Simulation summary

Crystal	Symmetry	System	Theory	Remark	Formation enthalpy [eV]
ordered AlP0.75As0.25	Amm2, orthorhombic	neutral Vac_Al center (next to 4 P), -1.2% biaxial (001) strain, 32-atom supercell, elemental reference states	MACE-MPA-0 (machine-learned potential)	-	3.8
GaAl2N3	P3m1, trigonal	neutral Al_Ga center (site 1 of 2), 48 atoms per supercell, pure elements as reference	PBEsol	-	-1.8
molybdenum mononitride (MoN)	P6_3/mmc, hexagonal	neutral Vac_Mo center (site 2 of 2), 32-atom supercell, Mo-rich conditions	PBEsol	-	0.4
ordered ZrSSe0.5Te0.5	-	neutral Vac_S center (site 2 of 2) in a sheet, 36 atoms per supercell, pure elements as reference	BLYP	doubtful: it includes the strain energy of another functional's geometry	3.3
NiFe	P-6m2	neutral Fe vacancy, 36-atom cell, Ni-rich	PBEsol	-	1.8
W3MoTe8	Pmm2	neutral W vacancy (site 2 of 3), 24-atom cell, from the pure elements	vdW-DF-C09	doubtful: it includes the strain energy of another functional's geometry	2.4
Pb2CdS2Se	P-3m1	neutral S vacancy, 24-atom cell, from the pure elements	PBE	doubtful: it includes the strain energy of another functional's geometry	1.9
Na2FeCoF6	C2/m, monoclinic	neutral Vac_F center (next to 2 Co), 30 atoms per supercell, pure elements as reference	LDA	-	4.4